{"formula": "IrCl(CO)3* → IrCl(CO)2* + CO* on H-precovered (7.8 nm⁻²) Al/Ir-terminated IrAl(110)", "case": "slab cell with a surface area of 1.02 nm²", "xc": "rev-vdW-DF2", "remark": "this method missed its lab check on clean surfaces' barriers; the layer rearranges into a higher form than its reference, and a lower one may exist; further bonds break past the saddle", "energy of the transition state relative to the gas-phase reactant [eV]": -2.59, "energy of the transition state less that on the clean surface, both relative to the gas [eV]": 0.35}
{"formula": "bond scission SiH2I2* → SiH2I* + I* on Ru/Si-terminated CsCl-structure RuSi(110) bearing 6.2 coadsorbed CO per nm²", "case": "slab cell with a surface area of 0.97 nm²", "xc": "RPBE//rev-vdW-DF2", "remark": "the saddle has no imaginary mode on a rigid slab", "reverse activation barrier from the separately adsorbed products [eV]": 2.21, "energy of the transition state relative to the gas-phase reactant [eV]": 2.00}
{"formula": "beta-Si3N4 (10-10) (clean surface)", "case": "surface Si atom (bonded to 3 N, and to O of the adsorbate; 0.3 Å above the adsorbate-free surface's top heavy atom) beside intact adsorbed EtOH, surface coverage 0.76 nm⁻²", "xc": "r2SCAN on r2SCAN+rVV10 geometries", "remark": "a bond of the surface opens", "Bader charge of Si (ground state) [e]": 3.11, "Bader charge of Si (with the core hole, counting its charge) [e]": 3.14}
{"formula": "hexafluoroacetylacetone (enol) adsorbed on hydroxylated monoclinic HfO2(-111), with 2.3 terminal OH, 2.3 bridging OH and 2.3 H2O per nm²", "case": "molecular adsorption, coverage 0.76 nm⁻²", "xc": "HSE06-D3//r2SCAN+rVV10", "remark": "not checked against measurements; at best metastable, as a reacted form is lower in r2SCAN+rVV10; a bond of the surface opens", "adsorption energy (negative if bound) [eV]": -0.86}
{"formula": "α-cristobalite SiO2(101) surface with 4.9 single silanol groups/nm²", "case": "reaction O-SiH2(NHtBu)* + NH2 → O-SiH(NHtBu)* + NH3 (hydrogen abstraction by a radical; following O-H* + SiH2(NHtBu)2 → O-SiH2(NHtBu)* + tBuNH2; the grafted Si is bonded to one O of the surface), A_cell = 1.63 nm²", "xc": "HSE06-D3(BJ)//r2SCAN+rVV10 with a CCSD(T) cluster correction", "remark": "not checked against measurements", "reaction energy (from the separated reactants to the separated products) [eV]": -0.69, "reaction energy (from the separated reactants to the adsorbed products, before desorption) [eV]": -1.30, "desorption energy of the gaseous product [eV]": 0.60}
{"formula": "ZrSi2", "sg": "Cmcm", "case": "freestanding (010) thin film (t = 1.73 nm), slab of 11 atomic planes cleaved to leave Si 2.14 Å above the underlying Zr plane on each face, conduction along [001] at 300 K", "xc": "PBEsol + non-self-consistent spin-orbit coupling on rescaled r2SCAN geometries", "remark": "not checked against measurements", "ballistic conductance per width (Fermi level shifted by -0.2 eV) [G₀/nm]": 13.2, "ballistic conductance per width (Fermi level shifted by -0.1 eV) [G₀/nm]": 13.1, "ballistic conductance per width (Fermi level shifted by +0.1 eV) [G₀/nm]": 10.4, "ballistic conductance per width (Fermi level shifted by +0.2 eV) [G₀/nm]": 9.78}
{"formula": "α-quartz GeO2", "case": "P–Hf defect pair (PGe–HfGe), charge 0, spin 1/2, about C1 symmetry, nucleus: Hf with 5 O at 1.92 to 2.23 Å, part of the defect, 4.63 Å from the atom with the most spin", "xc": "HSE", "remark": "this charge is never the stable one; the isotropic part lacks core polarization", "principal ¹⁷⁷Hf hyperfine value (smallest in size) [MHz]": 6.03, "principal ¹⁷⁷Hf hyperfine value (middle in size) [MHz]": 6.24, "principal ¹⁷⁷Hf hyperfine value (largest in size) [MHz]": 7.94}
{"formula": "MgZnO2:Ce (Pmc2₁, No. 26) with Ce substituting for 3.12% of the Mg (6.6×10²⁰ cm⁻³)", "case": "neutral dopants arranged periodically in an ordered alloy, fixed undoped r2SCAN cell, without spin-orbit interaction", "xc": "r²SCAN", "remark": "not checked against measurements", "Fermi level above the conduction band edge (undoped host with as many electrons in jellium) [eV]": 0.754}